Simulation summary

Within r2SCAN + SOC, mobile electrons in cubic indium germanate is found to have a S at carrier concentration 1e+18 cm⁻³ and T = 600 K of -393 uV/K, a S at carrier concentration 1e+19 cm⁻³ and T = 600 K of -204 uV/K and a S at carrier concentration 1e+20 cm⁻³ and T = 600 K of -66 uV/K.
Holes in tetragonal ordered Mg0.5Cd0.5Se (#115) was studied in HSE06 + SOC, where its S at carrier concentration 1e+18 cm⁻³ and T = 600 K equals 649 uV/K, its S at carrier concentration 1e+19 cm⁻³ and T = 600 K equals 452 uV/K, its S at carrier concentration 1e+20 cm⁻³ and T = 600 K equals 263 uV/K and its S at carrier concentration 1e+21 cm⁻³ and T = 600 K equals 113 uV/K.
Holes in delafossite copper indium oxide (#166) was studied in HSE06 + SOC, where its S at carrier concentration 1e+18 cm⁻³ and T = 600 K equals 822 uV/K, its S at carrier concentration 1e+19 cm⁻³ and T = 600 K equals 624 uV/K, its S at carrier concentration 1e+20 cm⁻³ and T = 600 K equals 426 uV/K and its S at carrier concentration 1e+21 cm⁻³ and T = 600 K equals 228 uV/K.
Within HSE06 + SOC, mobile electrons in orthorhombic Ga2GeO5 (#58) is found to have a S at carrier concentration 1e+18 cm⁻³ and T = 600 K of -438 uV/K, a S at carrier concentration 1e+19 cm⁻³ and T = 600 K of -245 uV/K and a S at carrier concentration 1e+20 cm⁻³ and T = 600 K of -88 uV/K.
Within r2SCAN + SOC, holes in tetragonal platinum indium phosphide (Pt5InP) (#123) (remark: The undoped crystal's own electrons and holes change the coefficient by 10 μV/K or more up to 10²⁰ per cm³ at 300 K, up to 10²¹ at 600 K and up to 10²¹ at 900 K, and the second set's often at heavier doping and lower temperature too. Those values, of which some even have their sign reversed, hang on the overlap, and on giving electrons and holes the same relaxation time. r2SCAN can close a real gap. HSE06 gives these bands no gap) is found to have a S at carrier concentration 1e+18 cm⁻³ and T = 600 K of -3 uV/K, a S at carrier concentration 1e+19 cm⁻³ and T = 600 K of -3 uV/K, a S at carrier concentration 1e+20 cm⁻³ and T = 600 K of -2 uV/K and a S at carrier concentration 1e+21 cm⁻³ and T = 600 K of 3 uV/K.
Within HSE06 + SOC, holes in monoclinic IrP3Si3 (#4) is found to have a S at carrier concentration 1e+18 cm⁻³ and T = 600 K of 680 uV/K, a S at carrier concentration 1e+19 cm⁻³ and T = 600 K of 482 uV/K, a S at carrier concentration 1e+20 cm⁻³ and T = 600 K of 286 uV/K and a S at carrier concentration 1e+21 cm⁻³ and T = 600 K of 107 uV/K.
Holes in Pt3Bi2Se2 (I213) was studied in HSE06 + SOC, where its S at carrier concentration 1e+18 cm⁻³ and T = 600 K equals -10 uV/K, its S at carrier concentration 1e+19 cm⁻³ and T = 600 K equals -10 uV/K, its S at carrier concentration 1e+20 cm⁻³ and T = 600 K equals -10 uV/K and its S at carrier concentration 1e+21 cm⁻³ and T = 600 K equals -9 uV/K.
Within hybrid DFT (HSE06), mobile electrons in cubic praseodymium rhodium carbide (PrRh3C) (#221) is found to have a S at carrier concentration 1e+18 cm⁻³ and T = 600 K of -8 uV/K, a S at carrier concentration 1e+19 cm⁻³ and T = 600 K of -8 uV/K, a S at carrier concentration 1e+20 cm⁻³ and T = 600 K of -8 uV/K and a S at carrier concentration 1e+21 cm⁻³ and T = 600 K of -10 uV/K.
Mobile electrons in orthorhombic GaLaOS2 (#57) was studied in r2SCAN + SOC, where its S at carrier concentration 1e+18 cm⁻³ and T = 600 K equals -575 uV/K, its S at carrier concentration 1e+19 cm⁻³ and T = 600 K equals -378 uV/K, its S at carrier concentration 1e+20 cm⁻³ and T = 600 K equals -191 uV/K and its S at carrier concentration 1e+21 cm⁻³ and T = 600 K equals -55 uV/K.
Within r2SCAN + SOC, holes in tetragonal sodium lithium sulfide (NaLiS) (#129) is found to have a S at carrier concentration 1e+18 cm⁻³ and T = 600 K of 762 uV/K, a S at carrier concentration 1e+19 cm⁻³ and T = 600 K of 564 uV/K, a S at carrier concentration 1e+20 cm⁻³ and T = 600 K of 367 uV/K and a S at carrier concentration 1e+21 cm⁻³ and T = 600 K of 178 uV/K.
Within r2SCAN + SOC, electrons in Cr2ZrO8 (P-3m1) is found to have a S at carrier concentration 1e+18 cm⁻³ and T = 600 K of -714 uV/K, a S at carrier concentration 1e+19 cm⁻³ and T = 600 K of -516 uV/K, a S at carrier concentration 1e+20 cm⁻³ and T = 600 K of -321 uV/K and a S at carrier concentration 1e+21 cm⁻³ and T = 600 K of -142 uV/K.
Within HSE06 + SOC, mobile electrons in triclinic barium magnesium zinc fluoride (BaMgZn2F8) (#2) is found to have a S at carrier concentration 1e+18 cm⁻³ and T = 600 K of -506 uV/K, a S at carrier concentration 1e+19 cm⁻³ and T = 600 K of -310 uV/K and a S at carrier concentration 1e+20 cm⁻³ and T = 600 K of -133 uV/K.
Mobile electrons in half-Heusler NiSbTb (#216) was studied in r2SCAN + SOC (remark: The undoped crystal's own electrons and holes change the coefficient by 10 μV/K or more up to 10¹⁹ per cm³ at 600 K and up to 10²⁰ at 900 K, and the second set's often at heavier doping and lower temperature too. Those values, of which some even have their sign reversed, hang on the gap, and on giving electrons and holes the same relaxation time. In the DFT code and without spin-orbit coupling, HSE06 gives these bands a gap of 0.47 eV), where its S at carrier concentration 1e+18 cm⁻³ and T = 600 K equals -47 uV/K, its S at carrier concentration 1e+19 cm⁻³ and T = 600 K equals -415 uV/K, its S at carrier concentration 1e+20 cm⁻³ and T = 600 K equals -293 uV/K and its S at carrier concentration 1e+21 cm⁻³ and T = 600 K equals -112 uV/K.
Within r2SCAN + SOC, holes in Cd2TeSe (I-42d) (remark: The undoped crystal's own electrons and holes change the coefficient by 10 μV/K or more up to 10¹⁸ per cm³ at 900 K, and the second set's often at heavier doping and lower temperature too. Those values hang on the gap, and on giving electrons and holes the same relaxation time. r2SCAN usually makes a gap too narrow. HSE06 gives these bands a gap of 1.27 eV) is found to have a S at carrier concentration 1e+18 cm⁻³ and T = 600 K of 591 uV/K, a S at carrier concentration 1e+19 cm⁻³ and T = 600 K of 394 uV/K, a S at carrier concentration 1e+20 cm⁻³ and T = 600 K of 209 uV/K and a S at carrier concentration 1e+21 cm⁻³ and T = 600 K of 78 uV/K.
Holes in orthorhombic Mg2OS (#59) was studied in HSE06 + SOC, where its S at carrier concentration 1e+18 cm⁻³ and T = 600 K equals 673 uV/K, its S at carrier concentration 1e+19 cm⁻³ and T = 600 K equals 474 uV/K, its S at carrier concentration 1e+20 cm⁻³ and T = 600 K equals 276 uV/K and its S at carrier concentration 1e+21 cm⁻³ and T = 600 K equals 88 uV/K.
Holes in orthorhombic AsBaMgPSr (#36) was studied in HSE06 + SOC, where its S at carrier concentration 1e+18 cm⁻³ and T = 600 K equals 599 uV/K, its S at carrier concentration 1e+19 cm⁻³ and T = 600 K equals 402 uV/K, its S at carrier concentration 1e+20 cm⁻³ and T = 600 K equals 219 uV/K and its S at carrier concentration 1e+21 cm⁻³ and T = 600 K equals 78 uV/K.